Crystal	Symmetry	Method	Formation energy from the elements [eV per atom]
Cs2Cl	P4/mmm	vdW-DF3-opt2	-1.41
Pb3InCa4	Im-3m	DFT-r2SCAN	-0.62
GaMg3N3	R3m	DFT-r2SCAN	-0.80
HgPt2O6	Pnnm	DFT-r2SCAN	-0.32
PtSnSe	Pca21	r2SCAN+rVV10	-0.65
Ni(ClO3)2	P21/c	r2SCAN+U	-0.29
Rb2MgI4	P21/m	r2SCAN+rVV10	-1.50
GaIn4N5	Cmc21	r2SCAN+rVV10	-0.24
HgTe9	C2	r2SCAN+rVV10	-0.03
Si3C4P	P-43m	DFT-PBEsol	-0.05
Ta2Sn3O6	P63/mcm	r2SCAN+rVV10	-2.11
Mo2LaTlO8	I-4	DFT-r2SCAN	-2.43
Al2GaC	P-3m1	DFT-r2SCAN	-0.04
Bi3MnBaLi	P4/nmm	r2SCAN+rVV10	-0.57
TiSiO4	Cmmm	DFT-r2SCAN	-3.03
MoVScLuC4	P-6m2	DFT-PBEsol	-0.48